{"compound": "Sr-Au-Bi compound SrAuBi2", "space_group": "Cmcm", "system": "Bi 4f core level, reference: bismuth, in space group 166", "method": "DFT-r2SCAN", "binding energy from the Fermi level [eV]": 156.78, "binding energy shift [eV]": -0.22, "initial state part of the shift [eV]": 0.04, "screening part of the shift [eV]": -0.26}
{"compound": "Ba3OTe2", "space_group": "Pnma", "system": "calculated at 300 K", "method": "r2SCAN+rVV10", "lattice thermal conductivity [W/(m K)]": 1.2, "isotopically pure lattice thermal conductivity [W/(m K)]": 1.2, "lattice thermal conductivity in 100 nm grains [W/(m K)]": 0.94, "lattice thermal diffusivity [mm²/s]": 1.1, "isochoric heat capacity [MJ/(m³ K)]": 1.10, "heat capacity weighted anharmonic linewidth percent of frequency": 2.3}
{"compound": "D019 LaAl3", "method": "DFT-r2SCAN", "plasma energy [eV]": 3.5, "root mean square Fermi speed [×10⁶ m/s]": 0.55, "states of both spins at Fermi level [per eV per atom]": 0.36, "electron phonon coupling lambda": 0.28, "transport electron phonon coupling": 0.28, "phonon energy below which half of the transport coupling lies [meV]": 24}
{"compound": "SrY2Si3O10", "space_group": "P-1", "method": "DFT-r2SCAN", "electronic permittivity": 3.04, "ionic permittivity": 6.72, "refractive index": 1.74, "birefringence": 0.023, "reflectance below the gap": 0.074, "electronic polarisability [Å³ per formula unit]": 19.9}
{"compound": "Cu2BeSnS4", "space_group": "I-42m", "method": "DFT-HSE06", "electronic permittivity": 6.82, "refractive index": 2.61, "birefringence": 0.027, "reflectance below the gap": 0.199, "electronic polarisability [Å³ per formula unit]": 23.1}
{"compound": "BaGeTeO6", "space_group": "P-31c", "method": "DFT-r2SCAN", "rms displacement along one axis at 0 K (Ba) [Å]": 0.038, "rms displacement along one axis at 0 K (Ge) [Å]": 0.035, "rms displacement along one axis at 0 K (Te) [Å]": 0.030, "rms displacement along one axis at 0 K (O) [Å]": 0.055}
{"compound": "Hf3O3N2", "space_group": "Cm", "system": "calculated at 600 K", "method": "DFT-r2SCAN", "frequency below which heat is carried (50%) [cm-1]": 55, "frequency below which heat is carried (90%) [cm-1]": 156}
{"compound": "Hg4CdS5", "space_group": "P3m1", "method": "r2SCAN+SOC", "remark": "The undoped crystal's own electrons and holes change the coefficient by 10 μV/K or more up to 10¹⁹ per cm³ at 300 K, up to 10²⁰ at 600 K and up to 10²⁰ at 900 K, and the second set's often at heavier doping and lower temperature too. Those values, of which some even have their sign reversed, hang on the gap, and on giving electrons and holes the same relaxation time. r2SCAN usually makes a gap too narrow. HSE06 gives these bands a gap of 0.64 eV", "undoped Seebeck coefficient (300 K) [μV/K]": -135, "undoped Seebeck coefficient (600 K) [μV/K]": -109, "undoped Seebeck coefficient (900 K) [μV/K]": -90}